Computed values

clean m-ZrO₂(1̄11), surface Zr atom (bonded to 5 O, and to Cl of the adsorbate; 0.8 Å below the adsorbate-free surface's top heavy atom) beside reacted AlCl3 (split into AlCl2 (on O and Zr) and Cl (on Zr)), coverage = 0.75/nm2 by PBEsol ΔSCF on r2SCAN+rVV10 geometries (remark: its lab check passed, but had no case like this; its calibration, in a metal, may not carry over; other products may be lower; less sure for a transition metal in a compound) -> Zr 3d5/2 XPS binding energy referred to the vacuum level of the surface before adsorption and calibrated to a single measured peak 186.40 eV